Formula & System & Theory & Intrinsic atomic orbital charge on the central Mo [e] & Intrinsic atomic orbital charge on the leaving O [e] \\
\hline
fourth transition state in the aqueous cleavage of the Mo-O bond of MoO2(OH)-OMoO2OH (a cluster model of MoO3) by HF2⁻ & 4 further explicit waters, etchant at 1 mol/L, a path on which the metal first binds the new group; at this point: Mo-O breaks & ωB97M-V/SMD//B3LYP-D4 & 2.00 & -0.82 \\